Computed values

With r2SCAN+D4, we obtain for Ba4Ca5Se3Te6 (space group C2, monoclinic) a directionally averaged hole effective mass (harmonic mean) of 0.438 m₀.
With r2SCAN+D3(BJ)+SOC, we obtain for Mg(Ca) (16-fold site) in Ca3Pt2Ga9 (space group C2/m, monoclinic) (1/6 substitution) (remark: doubtful: it includes the strain energy of another functional's geometry) an energy of substitution of 1.94 eV.
With DFT (PBEsol), we obtain for the Ag3Zn3Al2(010) surface (space group C2/m, monoclinic) (thickness t = 11.4 Å) a mean density of states in a window of roughly ±0.2 eV centred on EF of 0.349 states/eV per atom.
With DFT (r2SCAN), we obtain for Ca2Pd6Ga (space group C2/m, monoclinic) a mean density of states in a window of roughly ±0.2 eV centred on EF of 0.326 states/eV per atom.
With DFT (PBEsol), we obtain for the (110) surface of Nb2VAu (space group P4/mmm) (4.6 Å film) a mean density of states in a window of roughly ±0.2 eV centred on EF of 0.934 states/eV per atom.
With EV93, we obtain for the Cr5Fe3(010) surface (space group Cmmm, orthorhombic) (thickness t = 5.9 Å) (remark: doubtful) a mean density of states in a window of roughly ±0.2 eV centred on EF of 1.022 states/eV per atom, a spin polarization near EF of -22.65 % and a largest local spin magnetic moment μ_spin of 2.559 Bohr magnetons.
With DFT (PBEsol), we obtain for Pd6Ge2Sb (space group P-62m, hexagonal) a mean density of states in a window of roughly ±0.2 eV centred on EF of 0.166 states/eV per atom, a Hill shear modulus of 46.48 GPa, an E_VRH of 127.5 GPa, a C11 of 247.4 GPa, a C12 of 154.1 GPa and a C13 of 146.5 GPa.
With PET-OMAD-S (machine-learned potential), we obtain for Sb(As) in Nb3AsSe3 (space group P63/m, hexagonal) (1/4 substitution) an energy of substitution of 1.20 eV.